tetragonal P4mm BaTiO3(001) ferroelectric capacitor with Pt(001) electrodes under short-circuit boundary conditions, 21 cation planes thick, ending in BaO, fcc Pt strained to fit the film, abrupt single-domain model, planes counted from the interface that the polarization points away from / r²SCAN+rVV10 (remark: not checked against measurements) / plane-resolved DOS at E = EF in cation plane no. 19 0.00013 per eV per cation / plane-resolved DOS at E = EF in cation plane no. 20 0.0068 per eV per cation / plane-resolved DOS at E = EF in cation plane no. 21 0.019 per eV per cation